B-Ta2O5 (C2/c), interstitial F, under the most favourable growth conditions for the dopant, Δμ_F = -2.88 eV relative to the elemental phase by r2SCAN with HSE06 band edges (remark: a lower state may be missing; the guest may have taken a host atom's site; not checked against measurements) => E_f(q = +3, E_F = E_VBM) -1.65 eV, E_f(q = +2, E_F = E_VBM) -0.44 eV, E_f(q = +1, E_F = E_VBM) 1.01 eV